formula  theory  remark  result
In₀.₃₇₅Al₀.₄₃₇₅Ga₀.₁₈₇₅P/GaP₀.₁₂₅As₀.₈₇₅ heterojunction, pseudomorphic on GaP(001)  HSE06 + spin-orbit coupling  -  barrier height for electrons going from the first layer to the second layer 0.332 eV; barrier height for holes going from the first layer to the second layer -0.727 eV; theoretical energy gap of the first layer 1.958 eV; theoretical energy gap of the second layer 1.563 eV
KTaO₃/SrZrO₃ heterojunction, pseudomorphic on SrZrO₃(001)  a dielectric-dependent hybrid + spin-orbit coupling  this method failed a lab check: barrier for electrons  barrier height for electrons going from the first layer to the second layer 1.844 eV
β-Ga1.75Al0.25O3/β-Al1.25In0.5Ga0.25O3 heterojunction, pseudomorphic on β-Ga1.75Al0.25O3(−201)  a dielectric-dependent hybrid + spin-orbit coupling  -  barrier height for electrons going from the first layer to the second layer 0.417 eV; theoretical energy gap of the first layer 5.306 eV; theoretical energy gap of the second layer 5.579 eV
Ga₀.₃₇₅In₀.₆₂₅P/GaAs heterojunction, pseudomorphic on GaAs(110)  HSE06 + spin-orbit coupling  -  barrier height for electrons going from the first layer to the second layer -0.067 eV; barrier height for holes going from the first layer to the second layer -0.390 eV; theoretical energy gap of the first layer 1.761 eV; theoretical energy gap of the second layer 1.304 eV
GaSb₀.₈₁₂₅As₀.₁₈₇₅/InAs heterojunction, pseudomorphic on InAs(001)  HSE06 + spin-orbit coupling  -  barrier height for electrons going from the first layer to the second layer -0.649 eV; barrier height for holes going from the first layer to the second layer 0.527 eV; theoretical energy gap of the first layer 0.422 eV; theoretical energy gap of the second layer 0.300 eV
β-Ga₁.₂₅Al₀.₇₅O₃/β-Al₀.₅In₀.₂₅Ga₁.₂₅O₃ heterojunction, pseudomorphic on β-Ga₂O₃(−201)  a dielectric-dependent hybrid + spin-orbit coupling  -  barrier height for electrons going from the first layer to the second layer -0.280 eV; theoretical energy gap of the first layer 5.731 eV; theoretical energy gap of the second layer 5.183 eV
InAs0.0625P0.9375/GaP0.25Sb0.75 on InP(001)  HSE06 + spin-orbit coupling  -  barrier height for electrons going from the first layer to the second layer 0.461 eV; barrier height for holes going from the first layer to the second layer -0.913 eV; theoretical energy gap of the first layer 1.309 eV; theoretical energy gap of the second layer 0.858 eV
Sr₀.₅Ba₀.₅TiO₃/Ag₀.₅K₀.₅NbO₃ heterojunction, pseudomorphic on SrTiO₃(001)  a dielectric-dependent hybrid + spin-orbit coupling  this method failed a lab check: barrier for electrons  barrier height for electrons going from the first layer to the second layer -0.436 eV
CdSe0.6875Te0.3125/Hg0.6875Mg0.3125Se0.0625Te0.9375 on CdSe0.6875Te0.3125(110)  HSE06 + spin-orbit coupling  -  barrier height for electrons going from the first layer to the second layer 0.073 eV; barrier height for holes going from the first layer to the second layer -0.616 eV; theoretical energy gap of the first layer 1.142 eV; theoretical energy gap of the second layer 0.598 eV
GaAs/Al0.8125Ga0.1875As on In0.5Ga0.5P(001)  HSE06 + spin-orbit coupling  -  barrier height for electrons going from the first layer to the second layer 0.213 eV; barrier height for holes going from the first layer to the second layer 0.485 eV; theoretical energy gap of the first layer 1.283 eV; theoretical energy gap of the second layer 1.981 eV
La0.5Bi0.5Al0.75Sc0.25O3/KTa0.5Nb0.5O3 on SrTiO3(001)  a dielectric-dependent hybrid + spin-orbit coupling  this method failed a lab check: barrier for electrons  barrier height for electrons going from the first layer to the second layer -1.410 eV
CdSe₀.₁₂₅S₀.₈₇₅/Cd₀.₅Hg₀.₅S heterojunction, pseudomorphic on ZnSe₀.₅Te₀.₅(001)  HSE06 + spin-orbit coupling  -  barrier height for electrons going from the first layer to the second layer -0.568 eV; barrier height for holes going from the first layer to the second layer -0.239 eV; theoretical energy gap of the first layer 1.964 eV; theoretical energy gap of the second layer 1.157 eV
Al0.375Ga0.625As0.0625Sb0.9375/In0.875Al0.125As on InP(001)  HSE06 + spin-orbit coupling  -  barrier height for electrons going from the first layer to the second layer -0.935 eV; barrier height for holes going from the first layer to the second layer 0.628 eV; theoretical energy gap of the first layer 0.907 eV; theoretical energy gap of the second layer 0.600 eV
AlSb₀.₅₆₂₅As₀.₄₃₇₅/GaSb₀.₆₂₅As₀.₃₇₅ heterojunction, pseudomorphic on InP(001)  HSE06 + spin-orbit coupling  -  barrier height for electrons going from the first layer to the second layer -0.318 eV; barrier height for holes going from the first layer to the second layer -0.514 eV; theoretical energy gap of the first layer 1.480 eV; theoretical energy gap of the second layer 0.648 eV
KSb₀.₇₅Nb₀.₂₅O₃/LaGaO₃ heterojunction, pseudomorphic on SrTiO₃(001)  a dielectric-dependent hybrid + spin-orbit coupling  this method failed a lab check: barrier for electrons  barrier height for electrons going from the first layer to the second layer 2.754 eV
Hg0.3125Cd0.6875Te/CdTe on CdTe(001)  HSE06 + spin-orbit coupling  -  barrier height for electrons going from the first layer to the second layer 0.405 eV; barrier height for holes going from the first layer to the second layer 0.166 eV; theoretical energy gap of the first layer 0.696 eV; theoretical energy gap of the second layer 1.266 eV
InAs0.75P0.25/InAs0.9375P0.0625 on GaSb(001)  HSE06 + spin-orbit coupling  -  barrier height for electrons going from the first layer to the second layer -0.091 eV; barrier height for holes going from the first layer to the second layer -0.041 eV; theoretical energy gap of the first layer 0.435 eV; theoretical energy gap of the second layer 0.303 eV
SrTi0.25Sn0.75O3/PbTi0.5Hf0.5O3 heterojunction, pseudomorphic on SrTi0.25Sn0.75O3(001)  a dielectric-dependent hybrid + spin-orbit coupling  this method failed a lab check: barrier for electrons  barrier height for electrons going from the first layer to the second layer -0.684 eV
Ga₀.₂₅In₀.₇₅P/Al₀.₈₁₂₅In₀.₁₈₇₅P heterojunction, pseudomorphic on GaAs(001)  HSE06 + spin-orbit coupling  -  barrier height for electrons going from the first layer to the second layer -0.029 eV; barrier height for holes going from the first layer to the second layer 0.453 eV; theoretical energy gap of the first layer 1.615 eV; theoretical energy gap of the second layer 2.039 eV
In₀.₃₇₅Al₀.₁₂₅Ga₀.₅P/Al₀.₆₂₅In₀.₃₇₅P heterojunction, pseudomorphic on GaAs(001)  HSE06 + spin-orbit coupling  -  barrier height for electrons going from the first layer to the second layer -0.237 eV; barrier height for holes going from the first layer to the second layer 0.274 eV; theoretical energy gap of the first layer 2.104 eV; theoretical energy gap of the second layer 2.141 eV
MgSe₀.₀₆₂₅S₀.₉₃₇₅/Mg₀.₈₁₂₅Cd₀.₁₈₇₅S heterojunction, pseudomorphic on GaAs(001)  HSE06 + spin-orbit coupling  -  barrier height for electrons going from the first layer to the second layer -0.375 eV; barrier height for holes going from the first layer to the second layer -0.084 eV; theoretical energy gap of the first layer 4.348 eV; theoretical energy gap of the second layer 3.889 eV
InAs0.875Sb0.125/GaSb on GaSb(001)  HSE06 + spin-orbit coupling  -  barrier height for electrons going from the first layer to the second layer 0.869 eV; barrier height for holes going from the first layer to the second layer -0.415 eV; theoretical energy gap of the first layer 0.135 eV; theoretical energy gap of the second layer 0.589 eV
InAs0.375Sb0.625/Cd0.0625Mg0.9375Te on InAs0.375Sb0.625(110)  HSE06 + spin-orbit coupling  a layer has next to no gap; this method failed a lab check: barrier for electrons  barrier height for electrons going from the first layer to the second layer 1.625 eV
KTaO3/BiSc0.75Al0.25O3 heterojunction, pseudomorphic on BiSc0.75Al0.25O3(001)  a dielectric-dependent hybrid + spin-orbit coupling  this method failed a lab check: barrier for electrons  barrier height for electrons going from the first layer to the second layer 0.466 eV